r2SCAN+rVV10 gives the etch step (*O)3SiF + CF4(g) → (*O)2SiF2 + *OCF3 (CF4 breaking the Si-O back bond) on a-SiO2 surface with OH coverage of 4.1 nm⁻² (at the Si that starts bonded to F at 1.56, O at 1.61, O at 1.62 and O at 1.63 Å, whose 1.63 Å bond breaks, 1.45 nm² cell) (remark: one patch of a glass that a learned potential made; one site of one small amorphous model; the surface is metastable, as it has a lower form) a length of the newly formed Si–F bond in the product of 1.58 Å and a length of the newly formed O–C bond in the product of 1.34 Å.